{"formula": "orthorhombic (Pca2_1) Hf0.5Zr0.5O2(001) ferroelectric capacitor with Mo(110) electrodes at zero bias", "case": "8 cation planes thick, ordered alloy, bcc Mo strained to fit the film, abrupt single-domain model, polarization counted from cubic fluorite, with 1/2 O added for each outermost cation at its top interface, polarized away from the top interface", "xc": "r²SCAN+rVV10", "remark": "not checked against measurements", "zero-field P_z of the mid-film structure (cubic fluorite reference) [μC cm⁻²]": 55.5, "dielectric displacement at the film centre [μC cm⁻²]": 55.5, "out-of-plane strain ε_33 at the film's midplane (reference: bulk at the same in-plane lattice) [%]": -0.1, "mean out-of-plane polar cation–anion displacement δ_z in the bulk crystal [Å]": 0.29}
{"formula": "hydroxylated alpha-Al2O3 (0001) surface with 15.3 bridging OH groups per square nanometre", "case": "reaction O-SiMe3* + H2O → O-H* + SiMe3(OH) (inhibitor's displacement; following O-H* + SiMe3(NMe2) → O-SiMe3* + HNMe2; the grafted Si is bonded to one O of the surface), 1.37 nm² cell", "xc": "RPBE//r²SCAN+rVV10", "remark": "not checked against measurements; other bonds change too", "reaction energy from separated reactants to separated products [eV]": -0.77, "ΔE_rxn from the separated reactants to the adsorbed products, prior to desorption [eV]": -0.88, "E_des of the gaseous product [eV]": 0.11}
{"formula": "bare Co(0001) surface", "case": "reaction SiMe2(NMe2)2 → SiMe2(NMe2)* + NMe2* (SiMe2(NMe2)2 = bis(dimethylamino)dimethylsilane), 0.84 nm² cell, gas at 10 Pa", "xc": "transition-state theory on optB88-vdW//r²SCAN+rVV10", "remark": "r2SCAN+rVV10 missed its lab check on sticking probabilities; crowded by its periodic images; the product can fall back, so it assumes a further step that takes 1 s; with estimated vibrations", "log10 of the net rate per site in s⁻¹ at 150 °C, ignoring competing reactions": -2.1, "log10 of the net rate per site in s⁻¹ at 250 °C, ignoring competing reactions": -4.9, "log10 of the net rate per site in s⁻¹ at 350 °C, ignoring competing reactions": -6.8, "log10 of the net rate per site in s⁻¹ at 450 °C, ignoring competing reactions": -8.2}
{"formula": "rutile tin dioxide", "case": "migration of the N_O–Vac_O pair, path: the lowest for long-range travel along one line, charge +1", "xc": "HSE06", "remark": "a rival form or path lies close; not checked against measurements", "lowest principal component of the activation elastic dipole tensor, transition state minus the orientation average of the ground state (positive if the crystal expands) [eV]": -11.3, "intermediate principal component of the activation elastic dipole, saddle point minus orientation-averaged ground state (positive if it expands the crystal) [eV]": 1.6, "max. principal value of the migration dipole tensor, transition state minus orientational average of the ground state (> 0 for expansion) [eV]": 5.6}
{"formula": "diamond cubic silicon", "sg": "Fd-3m", "case": "Zn-Li pair (Zn_Si–Li_i), net spin 1 μB at charge 0 and 0 μB at charge -1", "xc": "HISS", "remark": "such values missed their lab check", "reorganization energy in charge state 0, from the optimized geometry of charge state -1 [eV]": 0.15, "mean number of phonons emitted (Huang–Rhys factor) on relaxing in charge state 0 from the charge -1 geometry": 6.3, "effective phonon energy at charge 0, 0/-1 configuration coordinate [meV]": 23, "reorganization energy in charge state -1, from the optimized geometry of charge state 0 [eV]": 0.21, "mean number of phonons emitted (Huang–Rhys factor) on relaxing in charge state -1 from the charge 0 geometry": 7.1, "effective phonon energy at charge -1, 0/-1 configuration coordinate [meV]": 30}
{"formula": "non-crystalline sp² BN", "case": "one H2 molecule, at one cell's lowest site, centred 3.05 Å from the nearest atom of the undisturbed glass, closest contact H to B 2.97 Å", "xc": "PBE0-D3(BJ) on r²SCAN+rVV10 geometries", "remark": "not checked against measurements; the glass is a bond-switching model; for the intact gas, which may also react with the glass", "ΔE_sol (free gas → dissolved state, negative if exothermic) [eV]": -0.16}
{"formula": "H–Fe pair (neutral atoms, isolated)", "case": "lowest electronic state found, positive if the Fe end is positive", "xc": "scalar-relativistic r²SCAN", "dipole moment μ at an interatomic distance of 0.25 Å [D]": 0.27, "dipole moment μ at an interatomic distance of 0.3 Å [D]": 0.36, "dipole moment μ at an interatomic distance of 0.35 Å [D]": 0.45, "dipole moment μ at an interatomic distance of 0.4 Å [D]": 0.55, "dipole moment μ at an interatomic distance of 0.45 Å [D]": 0.64, "dipole moment μ at an interatomic distance of 0.5 Å [D]": 1.08}
{"formula": "amorphous 3:1:2 indium-gallium-zinc oxide", "case": "Zn atom (bonded to 4 O at 1.87 to 2.07 Å), defect-free, quenched sample 1", "xc": "LAK on r²SCAN geometries", "remark": "such values missed their lab check; a learned potential made the glass", "⁶⁷Zn C_Q [MHz]": -30.2}
{"formula": "amorphous 1:3:6 indium-gallium-zinc oxide", "case": "O atom (of those within 4 Å) whose 1s level changes most at an O vacancy holding two H (charge 0)", "xc": "LAK on r²SCAN geometries", "remark": "such values missed their lab check; a learned potential made the glass; some sites include a lasting rearrangement of the glass", "average absolute ¹⁷O quadrupole coupling constant C_Q for 4 sites [MHz]": 3.16, "minimum absolute nuclear quadrupole coupling constant C_Q of oxygen-17 among 4 sites [MHz]": 2.44, "largest absolute ¹⁷O NQCC (C_Q) of 4 oxygen sites [MHz]": 4.14, "site-to-site variation in the absolute ¹⁷O quadrupole coupling constant C_Q (1σ, 4 sites) [MHz]": 0.74}
{"formula": "bilayer of α-In2Se3-type In2S3 (fourfold side down) with its upper layer shifted 7/12 of the cell's long diagonal from AbBcA AcCbA stacking", "case": "sites lettered from the bottom, anions in capitals, AbBcA BaAcB is at 1/3", "xc": "r²SCAN+rVV10", "remark": "not checked against measurements; rough, as the gap is nearly or fully closed; a layer's own planes slip at some shifts, so it may keep its form only by symmetry", "energy relative to AbBcA BaAcB stacking [meV per unit cell]": 11.82, "vdW gap d_vdW (atomic plane to atomic plane) [Å]": 3.068, "electrostatic potential offset between vacuum plateaus (top minus bottom) [mV]": -3164.5}
{"formula": "hydroxylated monoclinic ZrO2(-111), with 4.5 bridging OH per nm²", "case": "reaction O-H* + Ru(EtCp)2 → O-Ru(EtCp)* + EtCpH (Ru(EtCp)2 = bis(ethylcyclopentadienyl)ruthenium) at a full inhibitor layer of acetylacetone (enol) (bound by Hacac + OH* → C5H7O2* + H2O; 3.0 per nm²), 1.33 nm² cell, gas at 10 Pa", "xc": "transition-state theory on optB88-vdW//r²SCAN+rVV10", "remark": "not checked against measurements; from a constrained structure, not a true saddle; the final products' energy is unknown; with estimated vibrations", "log10 of the net rate per site in s⁻¹ at 150 °C, ignoring competing reactions": -56.2, "log10 of the net rate per site in s⁻¹ at 250 °C, ignoring competing reactions": -45.9, "log10 of the net rate per site in s⁻¹ at 350 °C, ignoring competing reactions": -38.8}
{"formula": "nickel digermanide", "sg": "Cmce", "case": "r2SCAN structure, axes c < b < a", "xc": "PBEsol", "(ρ₀λ)_a, constant mean free path [×10⁻¹⁶ Ω m²]": 21.5, "ρ₀λ product along b (constant mean free path approximation) [×10⁻¹⁶ Ω m²]": 10.2, "ρλ along the c axis at constant λ [×10⁻¹⁶ Ω m²]": 10.0, "ρ×λ figure of merit (constant mean free path, from the isotropic average of the conductivity tensor) [×10⁻¹⁶ Ω m²]": 12.3}
{"formula": "the gas-phase dissociation SbH2(NHMe)⁺ → SbH2⁺ + NHMe", "xc": "ωB97M-V//ωB97X-D3(BJ)", "remark": "not checked against measurements", "0 K dissociation energy [eV]": 2.83}
{"formula": "two-dimensional α-type In2Se3 monolayer", "case": "at +4% biaxial strain, in a form with sixfold metals and the middle anion centred (AbCaB), on the polar form's lattice", "xc": "PBEsol", "remark": "not checked against measurements", "relative energy (polar phase set to zero) [meV per 5-atom cell]": 230.66}
{"formula": "a single Mo adatom on Mo(110) with Ag in a quarter of its top layer", "xc": "r²SCAN+rVV10", "remark": "not checked against measurements; the added element's arrangement is assumed", "lowest-barrier direction's hop activation energy [eV]": 1.565, "exchange-mechanism migration barrier of the adatom at the surface [eV]": 1.478}
{"formula": "chd (1,3-cyclohexadiene) adsorbed on Ru(0001)", "case": "1.02 nm² cell, chd: 1,3-cyclohexadiene", "xc": "rev-vdW-DF2", "remark": "a forced packing, past saturation", "electron work function at a surface coverage of 3.9 nm⁻² [eV]": 3.62, "Δq_Bader per adsorbate (mean, negative for electron gain) at 3.9 nm⁻² [e]": -0.44, "electron work function at a surface coverage of 4.9 nm⁻² [eV]": 3.50, "Δq_Bader per adsorbate (mean, negative for electron gain) at 4.9 nm⁻² [e]": -0.43}
{"formula": "wz-GaN:Li,Nb with 4.17% Li and 4.17% Nb as percentages of all cation sites", "case": "stress-free, one quasi-random Ga44Li2Nb2N48 cell", "xc": "r²SCAN+rVV10", "average Born effective charge of N perpendicular to the c axis [e]": -2.65, "average Born effective charge of N along the c axis [e]": -2.80}
{"formula": "SiClF3 adsorbed at the Si-terminated (011) face of MnP-structured RhSi, with axes b < a < c", "xc": "rev-vdW-DF2", "remark": "this method missed its lab check on binding energies", "G_ads (harmonic), 10 Pa, 200 °C [eV]": 0.86, "G_ads (harmonic), 10 Pa, 300 °C [eV]": 1.08, "G_ads (harmonic), 10 Pa, 400 °C [eV]": 1.31}
{"formula": "wurtzite GaN with Sc on 41.7% of the cation sites", "case": "(0001) film at 0% biaxial strain, one quasi-random Ga28Sc20N48 cell, lowest unconstrained path found for polarization reversal in 48 formula units", "xc": "r²SCAN+rVV10", "V/N_cation at the transition state [Å3]": 25.29, "ratio of lattice constants c/a at the transition state": 1.578, "computed band gap (at the transition state) [eV]": 2.71}
{"formula": "anatase TiO2", "case": "(100) film at -1% biaxial strain, space group Imma", "xc": "LDA", "remark": "not checked against measurements", "elastic strain energy relative to the stress-free state [meV per formula unit]": 6.8, "mean of the two in-plane principal stresses (tension taken as positive) [GPa]": -3.4}
{"formula": "Σ29(423)[11-2] symmetric tilt GB in fcc Cu", "xc": "r2SCAN", "distance from the center of the largest interstitial hole to the nearest nucleus [Å]": 2.04}
{"formula": "aqueous cleavage of the Si-O bond of SiF-O at a corner of the cage Si4O6, whose other corners bear H (a cluster model of SiO2) by F⁻", "case": "3 further explicit waters, etchant at 1 mol/L, associative path", "xc": "PBE0-D3(BJ)/SMD//B3LYP-D4", "remark": "this method missed its lab check", "G_rel of the reactant complex (RC) at 25 °C, with the infinitely separated reactants set to zero [kJ mol⁻¹]": 40.2, "ΔG(INT) vs. separated reactants (adduct, 25 °C) [kJ mol⁻¹]": -12.7, "G(TS2) − G(separated reactants) for the Si–O bond-breaking step at 25 °C [kJ mol⁻¹]": 2.3, "G_rel of the product complex (25 °C, reference: infinitely separated reactants) [kJ mol⁻¹]": -76.8}
{"formula": "gaseous IrO2H⁻", "case": "doublet, anion of: hydridodioxoiridium", "xc": "ωB97X-D3(BJ)", "harmonic frequency 1 of 6 (lowest to highest) [cm-1]": 64, "harmonic frequency 2 of 6 (lowest to highest) [cm-1]": 239, "harmonic frequency 3 of 6 (lowest to highest) [cm-1]": 740, "harmonic frequency 4 of 6 (lowest to highest) [cm-1]": 907, "harmonic frequency 5 of 6 (lowest to highest) [cm-1]": 977, "harmonic frequency 6 of 6 (lowest to highest) [cm-1]": 2205}
{"formula": "the gas-phase protolysis TiBr4 + HCOOH → Ti(HCOO)Br3 + HBr", "xc": "r²SCAN-D4//ωB97X-D3(BJ)", "remark": "the same calculation in ωB97M-V missed its lab check on transition metals' reaction enthalpies", "enthalpy change from reactants to products at 298 K [kJ mol⁻¹]": 20.6}